r²SCAN molecular dynamics predicts that the recoil ejection of HfS from the surface of initially bare monoclinic HfO2(-111), then modified (O replaced by S: 3.1 per nm²) (kick along the outward normal to the group HfS as a whole with ligands that it shared with its neighbours, which has 4 Hf-O, 1 Hf-S and 1 S-Hf bonds to the surface and whose Hf lies 1.48 Å below the highest atom, 1.31 nm² cell at 0 K) (remark: not checked against measurements) has an est. post-escape outward K.E. of HfS2 (recoil energy 19.35 eV) of 2.1 eV and an est. post-escape outward K.E. of HfS2 (recoil energy 25.01 eV) of 6.64 eV.